Crystal  Case  Functional  Remark  Result
monoclinic hafnium(IV) oxide  hydrogen in an interstitial position next to hydrogen in an interstitial position, charge 0, atom: Hf with 2 H at 2.03 to 2.09 Å and 7 O at 2.07 to 2.25 Å, 2.0 Å from the defect  HSE06 ΔSCF on r2SCAN geometries  such values missed their lab check, which had only other elements; the frozen core may make Hf's shifts 10 to 20% too large  Hf 4f core-level binding energy shift from the defect-free crystal -0.01 eV
amorphous HfO2 on amorphous SiO2  Hf atom (bonded to 6 O at 1.95 to 2.59 Å; 4.6 Å from the defect's centre; 1.7 Å into the amorphous HfO2 from the interface) at interstitial H (charge +1; 1.7 Å into the amorphous SiO2 from the interface) in a stack  r2SCAN ΔSCF on HSE06 geometries  atoms' shifts narrowly missed their lab check; one small model of the interface; the frozen core made Hf's shifts 21% too large in test molecules  Hf 4f chemical shift relative to the same atom in the absence of the defect 0.31 eV